Calculated properties

r2SCAN run on YAgGe (yttrium silver germanide) in P6₃mc finished: enthalpy of formation = -0.7 eV/atom
r2SCAN run on Na₃As (sodium arsenide) in Fm-3m finished: enthalpy of formation = -0.5 eV/atom; vs expt.: Na3As (P63/mmc): formation enthalpy = -205.02 kJ/mol (single crystal, 298.15 K)
r²SCAN+rVV10 run on Na₃InCl₆ (sodium indium chloride) in Cmcm finished: enthalpy of formation = -1.9 eV/atom
r²SCAN+rVV10 run on alpha-KTe finished: enthalpy of formation = -1.0 eV/atom